Computed values

- RbTl₂MgF₅ in Immm, No. 71: r²SCAN electrons per atom (filled shells, F 2p) 5.7, band centre from the valence band top (filled shells, F 2p) -2.21 eV